First-principles data

When a surface Hf atom (bonded to 6 O, and to O of the adsorbate; 1.9 Å below the adsorbate-free surface's top heavy atom) beside intact adsorbed acetic acid on hydroxylated m-HfO2(-111) with 2.3 terminal OH, 2.3 bridging OH and 2.3 H2O per nm² (adsorbed at an areal density of 0.76/nm²) is calculated with PBEsol ΔSCF on r²SCAN+rVV10 geometries (remark: its lab check passed, but had no case like this; its calibration, in a metal, may not carry over; at best metastable, as a reacted form is lower; less sure for a transition metal in a compound), the binding energy E_b of the hafnium 4f7/2 level with respect to the vacuum level of the surface without adsorbates (calibrated to one measured line) is 20.85 eV.